DFT results

| formula | symmetry | theory | net moment [μB/atom] |
|---|---|---|---|
| Ti4VIn3 | P4/mmm | DFT (r2SCAN) | 0.03 |